Simulation summary

We ran DFT-HSE06 on tetragonal Ta3W2Rh in P4/mmm, no. 123 and found that its volume per atom is 16.5 Å³ per atom.

We ran DFT-PBEsol on TaNbCr4 in I-4m2 and found that its D(E) averaged from about 0.4 eV below to about 0.4 eV above EF is 1.091 states/eV per atom, its highest phonon frequency at q = 0 for the cell used in the calculation is 418.9 1/cm and its mixing enthalpy with respect to Fd-3m TaCr2 and Fd-3m NbCr2 is -0.044 meV atom⁻¹.

When rhombohedral Mo3S5Se in R3, no. 146 is calculated with GFN1-xTB (tight binding) (remark: doubtful: it relaxed to a cell whose proportions differ from the given one's by over 8%), the lowest optical-branch frequency at the BZ center (negative for an imaginary mode) is 81.56 1/cm.

We ran r2SCAN+D3(BJ) on rhombohedral ZrSn2Te6 in R-3, no. 148 and found that its volume per atom is 32.1 Å³ per atom.

When MgPd2Ag3 in P6/mmm is calculated with DFT-PBEsol (remark: without LO-TO splitting), the ω_max(Γ) is 293 1/cm.

When alpha-B in R-3m (+2.4% biaxial strain in the (0001) plane) is calculated with DFT-HSE06, the theoretical bandgap is 2.50 eV. As measured, unstrained B (β-B, R-3m) has a band gap of 1.5 eV.

When Ga2AlNP2 in I-4m2 (-3% uniaxial strain along [001]) is calculated with PET-OMAD-S+D3(BJ) (machine-learned potential), the E(ε) − E(0) is 4.192 meV atom⁻¹ and the σ_uniaxial (tensile > 0) is -2.736 GPa.

When monoclinic InAl2N3 in Cc, no. 9 is calculated with DFT-HSE06, the theoretical bandgap is 3.23 eV.

When ScWO4 in Cmmm is calculated with DFT-r2SCAN, the volume per atom is 11.6 Å³ per atom.

We ran PET-MAD-S 1.6 (machine-learned potential) on tetragonal ZrNbZn in I4mm, no. 107 and found that its bulk modulus B0 is 105 GPa.

When orthorhombic ordered Cs0.5Rb0.5LiHgS2 in Cmm2, no. 35 is calculated with DFT-HSE06, the CBM effective mass is 0.54 m₀.

We ran DFT-HSE06 on orthorhombic CdHg2S3 in Imm2, no. 44 and found that its theoretical bandgap is 0.92 eV.

We ran BEEF-vdW on rhombohedral CSi7 in R3m, no. 160 and found that its D(E) averaged from about 0.2 eV below to about 0.2 eV above EF is 0.040 states/eV per atom.

When rhombohedral VMoF6 in R-3, no. 148 (+2.25% uniaxial strain along [11-20], other dimensions held) is calculated with DFT-HSE06, the theoretical bandgap is 2.46 eV.

When orthorhombic LaHfGa2 in Cmmm, no. 65 is calculated with BLYP, the D(E) averaged from about 0.4 eV below to about 0.4 eV above EF is 0.831 states/eV per atom.

We ran DFT-HSE06 on tetragonal HfZrZnIn in P4mm, no. 99 (on the lattice of HfTiZnIn) and found that its lowest optical-branch frequency at the BZ center (negative for an imaginary mode) is 103.4 1/cm.

When tetragonal CaLaTi4Ir6 in I4/mmm, no. 139 is calculated with PET-MAD-S 1.6 (machine-learned potential), the volume per atom is 17.1 Å³ per atom.

We ran r2SCAN+SOC on rhombohedral MoZn3Ga3 in R-3m, no. 166 and found that its formation energy from the elements is -0.06 eV per atom.

We ran DFT (LDA) on NbCoSi in P4/nmm and found that its formation energy from the elements is -0.78 eV per atom.

We ran evGW0@PBEsol on Rb3AsSe4 in I-43m and found that its theoretical bandgap is 3.40 eV.

We ran PET-OMat-S (machine-learned potential) on tetragonal Ta8Ag in I4/mmm, no. 139 and found that its formation energy from the elements is 0.08 eV per atom.

We ran DD-RSH-CAM on reidite (ZrSiO4) in I41/a (at 5 GPa) and found that its theoretical smallest valence-to-conduction band gap at the same k-point is 7.732 eV.

We ran DFT-HSE06 on rhombohedral SrLaPS in R3m, no. 160 and found that its density is 4.311 g cm⁻³, its nearest-neighbor distance averaged over all atoms is 2.993 Å, its lattice parameter a is 4.288 Å, its c-axis lattice parameter is 21.01 Å and its average distance from the P site to its 6 nearest neighbors is 3.005 Å.

When hexagonal TiCu2Ga in P63/mmc, no. 194 is calculated with DFT-r2SCAN, the electron-phonon resistivity at 300 K is 40.0 uOhm cm.